DFT results

[r²SCAN+rVV10] MeSH adsorbed on bare Co(0001), coverage 1.19 per nm², intact (remark: at best metastable, as a reacted form is lower in r2SCAN+rVV10): min. d(S–Co), adsorbate S to surface Co = 2.20 Å, largest change in sulfur-hydrogen bond length on adsorption = 0.015 Å, largest change in sulfur-carbon bond length on adsorption = 0.011 Å, largest change in carbon-hydrogen bond length on adsorption = 0.003 Å
[vdW-DF2] H2S adsorbed on the clean Si-Co-Si-terminated CoSi2(111) surface, coverage 0.91 per nm², intact (remark: at best metastable, as a reacted form is lower in r2SCAN+rVV10): min. d(S–Co), adsorbate S to surface Co = 2.41 Å